DFT results

bare β-Si₃N₄ (101̄0) surface, C atom (in C2H3O2; bonded to 3 H and C) of reacted acetic acid (split into C2H3O2 (on Si) and H (on N)), surface coverage 0.76 nm⁻² / HSE06 ΔSCF on r2SCAN+rVV10 geometries (remark: not checked against measurements; other products may be lower; less sure, as electrons probably drifted into a level that the hole pulls down) / core-level C 1s binding-energy shift (relative to C bonded to 3 H and C in gaseous AcOH): 1.12 eV
(101) surface of α-cristobalite SiO₂ with a single-silanol density of 4.9 nm⁻², C atom (in C4H12NO3Si; bonded to N and 3 C) of the adsorbed product of the step O-SiH2(NHtBu)* + O3 → O-SiH(NHtBu)(OOOH)* (earlier: SiH2(NHtBu)2 binds at O-H and loses NHtBu as tBuNH2), surface coverage 0.61 nm⁻² / HSE06 ΔSCF on r2SCAN+rVV10 geometries (remark: not checked against measurements; the product may have lower forms) / core-level C 1s binding-energy shift (relative to C bonded to N and 3 C in gaseous SiH2(NHtBu)2): 0.24 eV
clean m-HfO₂(1̄11), C atom (bonded to 2 H, O and C; one of 4 alike) of intact adsorbed Si(OEt)4, surface coverage 0.76 nm⁻² / HSE06 ΔSCF on r2SCAN+rVV10 geometries (remark: not checked against measurements) / core-level C 1s binding-energy shift (relative to C bonded to 2 H, O and C in gaseous Si(OEt)4): -0.14 eV